First-principles data

At the PBEsol+D3(BJ) level, Pb substituting for Al in alpha-LiAlO2 [R-3m] (under +1% of biaxial strain in the (0001) plane ({111} on the underlying cubic axes), 1 in 13) shows a net μ$_{spin}$ per cell of 1 Bohr magnetons and a largest single-site spin moment (m$_{max}$) of 0.255 Bohr magnetons. At the r2SCAN meta-GGA level, $\mathrm{Vac_{Cu}}^{0}$ in Cu$_{2}$GaO$_{4}$Sc [P$\bar{3}$m1] (32-atom simulation cell) shows a net μ$_{spin}$ per cell of 1 Bohr magnetons and a largest single-site spin moment (m$_{max}$) of 0.144 Bohr magnetons. According to HSEsol, $\mathrm{Bi_{Te}}$ (site 6 of 6) in Mo$_{2}$SeTe$_{3}$ [P3m1] (1-in-18 replacement) (remark: doubtful) has a net μ$_{spin}$ per cell of 1 Bohr magnetons. At the r²SCAN+D3(BJ) level, $\mathrm{S_{P}}$ (8-fold site) in P$_{4}$Sr$_{3}$ [Cc] (1-in-16 replacement) shows a net μ$_{spin}$ per cell of 1 Bohr magnetons and a largest single-site spin moment (m$_{max}$) of 0.184 Bohr magnetons.